DFT results

formula & space group & system & functional & result \\
\hline
AuCuSb & F$\bar{4}$3m & fixed AuSnSb cell & DFT (r2SCAN) & lowest optical phonon at the zone centre (negative if imaginary) -65.98 cm⁻¹ \\
Mg$_{5}$Se$_{6}$Zn & Cm & - & DFT-PBEsol & mean electronic relative permittivity 5.137; long-wavelength refractive index (mean over directions) 2.267 \\
MgCd3HgTe5 & R3m & - & DFT-PBEsol & hole mass (harmonic mean over directions) 0.104 m_e; shear modulus (Hill average) 13.58 GPa; Young's modulus (Hill average) 36.62 GPa; elastic constant C11 62.77 GPa; elastic constant C12 31.55 GPa \\
ZrPt2Ga & P63/mmc & - & DFT-PBEsol & elastic constant C33 335.4 GPa; elastic constant C44 58.99 GPa; Poisson's ratio (Hill average) 0.342; longitudinal speed of sound in a polycrystal 4.624 km/s; transverse speed of sound in a polycrystal 2.265 km/s; elastic Debye temperature 294.9 K \\